Simulation summary

According to HSE, a N_O center (3-fold site) in CaH2PbO2Br2 in Cm (sublattice concentration 1/8) has a substitution energy of 5.09 eV.

According to WC, a (001) slab of NbTa10 (film thickness ~7 Å, {510}-oriented with respect to the parent cubic axes) has a density of states within about 0.2 eV of the Fermi level of 1.005 states/eV per atom.

At the DFT-LDA level, the WSb2S(0 1 0) surface in C2/m (6.4 Å thick layer) shows a work function of 4.29 eV.

According to r²SCAN, Pd26Nb9Ge in I4/mmm has a density of states within about 0.4 eV of the Fermi level of 0.475 states/eV per atom.

At the N12 level, Si substituting for Bi (3-fold site) in HP-Bi2O3 in P31c (1 in 16) (remark: doubtful: the moment doesn't fit the electron count, so bands are partly filled on this k-mesh) shows a net spin moment of the cell of 0.778 μB and a largest spin moment on one atom of 0.057 μB.

According to rMS-RPBEl, the Mo2V(0 1 0) surface in P21/m (10.9 Å thick layer) has a density of states within about 0.2 eV of the Fermi level of 0.859 states/eV per atom.

According to GGA-PBEsol, the (100) surface of Pd5Te2 in C2/m (12.4 Å film) (remark: doubtful: the cells may differ in a second way, such as a distortion that only some of them made, so their differences needn't come from the stated change) has a density of states within about 0.2 eV of the Fermi level of 0.629 states/eV per atom.

At the r²SCAN level, a Cl_Te center in NaRb5O2Te in P4/mmm (sublattice concentration 1/4) shows a lattice constant a of 5.573 Å, a lattice constant c of 10.19 Å, a mean distance from the doped site to its 12 nearest neighbours of 3.805 Å and a change in volume per atom of -1.451 %.

According to PBEsol+U, a Zn_Ga center in Al4GaAs2Sb3 in R3m (Zn doping level: 25%) (remark: doubtful: the moment doesn't fit the electron count, so bands are partly filled on this k-mesh) has a net spin moment of the cell of 0.530 μB and a largest spin moment on one atom of 0.044 μB.

At the GW (G0W0 from PBE) level, a 2D form of MoWS3Te in Pm (1L nanosheet) shows a calculated smallest direct gap of 2.316 eV.

According to GGA-PBEsol, SnGaPt2Ca in P4/nmm has an energy of formation of -0.78 eV/atom.

According to PET-OMat-S+D3(BJ) (machine-learned potential), Zr3S5Te in R3 has a volume of 23.4 Å³/atom.

According to r²SCAN, AlRu4Nb3 in P4/mmm has a volume of 15.2 Å³/atom.

According to mTASK, Al3RhMg2 in P63/mmc has a density of states within about 0.4 eV of the Fermi level of 0.332 states/eV per atom.

At the SevenNet-0 (machine-learned potential) level, TlAg2NaSe2 in P-3m1 shows an elastic constant C44 of 6.94 GPa, a Poisson's ratio (Hill average) of 0.395, a longitudinal speed of sound in a polycrystal of 2.386 km/s, a transverse speed of sound in a polycrystal of 0.994 km/s and an elastic Debye temperature of 113.5 K.

According to SG4, Ga4B2As3Sb3 in P3m1 has a bulk modulus of 67 GPa.